DFT results

Y3Sc2AlN6 (P3m1) by MACE-MPA-0 (machine-learned potential) => elastic stiffness constant C44 115.0 GPa, Poisson's ratio (Hill) 0.241
Ta8N5 (P4/mmm) by PET-MAD-S 1.6 (machine-learned potential) => elastic stiffness constant C44 81.12 GPa, Poisson's ratio (Hill) 0.311
HfTi4VN6 (P3m1) by PET-MAD-S 1.6 (machine-learned potential) => elastic stiffness constant C44 186.7 GPa, Poisson's ratio (Hill) 0.255
ordered Na0.5Li0.5Ta0.5Nb0.5O3 (R3) by SevenNet-0 (machine-learned potential) => elastic stiffness constant C44 18.88 GPa, ω_max(Γ) of the simulation cell 766.3 1/cm, mixing enthalpy with respect to R3 NaLiNb2O6 and R3 NaLiTa2O6 2.481 meV per atom, Poisson's ratio (Hill) 0.303, polycrystalline longitudinal elastic wave velocity vl 4.578 km/s, transverse elastic wave velocity in the polycrystal 2.435 km/s
ordered PbS0.25Se0.25Te0.5 (R3m) by SevenNet-l3i5 (machine-learned potential) => elastic stiffness constant C44 32.80 GPa, Poisson's ratio (Hill) 0.287
Nb4CNS2 (P-3m1) by MACE-MPA-0 (machine-learned potential) => elastic stiffness constant C44 101.7 GPa
Mg6TeSeO12 (R-3) by MACE-MPA-0 (machine-learned potential) => elastic stiffness constant C44 74.62 GPa, ω_max(Γ) of the simulation cell 748.5 1/cm, mixing enthalpy with respect to R-3 Mg3TeO6 and R-3 Mg3SeO6 7.159 meV per atom, Poisson's ratio (Hill) 0.271, polycrystalline longitudinal elastic wave velocity vl 7.424 km/s, transverse elastic wave velocity in the polycrystal 4.162 km/s
CdCrSe2 (R3m) by PET-OMat-S (machine-learned potential) => elastic stiffness constant C44 5.59 GPa, Poisson's ratio (Hill) 0.431, polycrystalline longitudinal elastic wave velocity vl 3.402 km/s, transverse elastic wave velocity in the polycrystal 1.182 km/s, Debye characteristic temperature from elastic data 133.3 K
ordered AlAs0.5Sb0.5 (R3m) by PET-OMat-S+D3(BJ) (machine-learned potential) => elastic stiffness constant C44 28.00 GPa
InAlO3 (R32) by MACE-MPA-0 (machine-learned potential) => elastic stiffness constant C44 79.93 GPa, Poisson's ratio (Hill) 0.299, polycrystalline longitudinal elastic wave velocity vl 7.198 km/s, transverse elastic wave velocity in the polycrystal 3.855 km/s, Debye characteristic temperature from elastic data 579.1 K
CoAg (P-6m2) by EAM (force field) => elastic stiffness constant C44 37.50 GPa
ordered Na0.5Li0.5ScTe2 (P4/mmm) by PET-OMat-S (machine-learned potential) => elastic stiffness constant C44 20.05 GPa
MnCo4Ni3 (P-4m2) by SevenNet-l3i5 (machine-learned potential) => elastic stiffness constant C44 148.3 GPa, Poisson's ratio (Hill) 0.267
CdI2-type MgI2 (P-3m1) by PET-OMAD-S+D3(BJ) (machine-learned potential) => elastic stiffness constant C44 8.82 GPa, Poisson's ratio (Hill) 0.258
ordered Mg0.5Zn0.5O (P3m1) by SevenNet-0 (machine-learned potential) => elastic stiffness constant C44 43.09 GPa, Poisson's ratio (Hill) 0.341, polycrystalline longitudinal elastic wave velocity vl 6.667 km/s, transverse elastic wave velocity in the polycrystal 3.275 km/s, Debye characteristic temperature from elastic data 474.2 K
Hg6ZnSeTe6 (R3m) by MACE-MPA-0 (machine-learned potential) => elastic stiffness constant C44 12.65 GPa
ordered Hf0.5Zr0.5Ge0.5Si0.5O4 (I-4) by MACE-MPA-0 (machine-learned potential) => elastic stiffness constant C44 72.28 GPa, ω_max(Γ) of the simulation cell 791.7 1/cm, mixing enthalpy with respect to I-4 Zr2GeSiO8 and I-4 Hf2GeSiO8 0.754 meV per atom, Poisson's ratio (Hill) 0.317, polycrystalline longitudinal elastic wave velocity vl 7.144 km/s, transverse elastic wave velocity in the polycrystal 3.701 km/s
Ag2Cu2Al (R3m) by PET-MAD-S 1.6 (machine-learned potential) => elastic stiffness constant C44 30.78 GPa, Poisson's ratio (Hill) 0.346
Zr2TiSiO8 (I-4m2) by MACE-MPA-0 (machine-learned potential) => elastic stiffness constant C44 53.69 GPa, ω_max(Γ) of the simulation cell 900.6 1/cm, Poisson's ratio (Hill) 0.337, polycrystalline longitudinal elastic wave velocity vl 8.082 km/s, transverse elastic wave velocity in the polycrystal 4.012 km/s, Debye characteristic temperature from elastic data 584.4 K
TaW2N3 (P-62m) by PET-OMat-S (machine-learned potential) => elastic stiffness constant C44 127.8 GPa
W6Mo (R-3) by MACE-MPA-0 (machine-learned potential) => elastic stiffness constant C44 156.0 GPa, Poisson's ratio (Hill) 0.319, polycrystalline longitudinal elastic wave velocity vl 5.579 km/s, transverse elastic wave velocity in the polycrystal 2.874 km/s, Debye characteristic temperature from elastic data 380.5 K
Mo3Mn3Pt2 (P-6m2) by MACE-MPA-0 (machine-learned potential) => elastic stiffness constant C44 68.45 GPa, Poisson's ratio (Hill) 0.307
gray As (R-3m) by rev-vdW-DF2 => elastic stiffness constant C44 42.44 GPa, Poisson's ratio (Hill) 0.217; vs measured: C44 = 22.5 GPa (trigonal, single crystal, 298 K)
TaMoN2 (P-3m1) by SevenNet-l3i5 (machine-learned potential) => elastic stiffness constant C44 56.60 GPa